DFT results

| crystal | space group | functional | remark | ΔE_f [eV atom⁻¹] |
|---|---|---|---|---|
| Cu3AlGa2S6 | C2/m | r2SCAN+rVV10 | doubtful: it includes the strain energy of another functional's geometry | -0.64 |
| ordered Ge0.5Si0.5O2 | P2221 | MACE-MPA-0 (machine-learned potential) | - | -2.38 |
| TiPt5 | Cmmm | HSE06 | - | -0.73 |
| Ta2Ru3IrAl2 | P4mm | r2SCAN | - | -0.73 |
| AgAt | F-43m | PBEsol | - | -0.20 |
| Cr3Si-type V3Pt | - | HSE06 | - | -0.53 |
| CsNa2Sb | R3m | LDA | doubtful: it includes the strain energy of another functional's geometry | -0.41 |
| Hf4GaSi | I422 | MS2 | doubtful: it includes the strain energy of another functional's geometry | -0.57 |
| Ti3WAl2 | P-3m1 | HSE06 | - | -0.39 |
| YAgSn2S4 | P2/m | LAK | doubtful: it includes the strain energy of another functional's geometry | -0.92 |
| PdIn2 | P4/mmm | PBEsol | - | -0.37 |
| TaNb3Co4Si4 | P-43m | r2SCAN | - | -0.63 |